First-principles data

According to DFT-PBEsol, the L11 CuNi(11-20) surface (film thickness 6.2 Å) has an E_vac − E_F of 4.61 eV.
According to PW91, the (100) surface plane of Ta2Si (ditantalum silicide) (I4/mcm) (film thickness 9.2 Å) has an E_vac − E_F of 3.92 eV.
According to PBE+D3(BJ), a two-dimensional structure of ordered W0.5Mo0.5Te2 (Pm) (2-layer stack) has an E_vac − E_F of 4.40 eV.
At the DFT-r2SCAN level, the PtPdSi(100) surface (I-4m2) (film thickness 8.1 Å) shows an E_vac − E_F of 5.04 eV.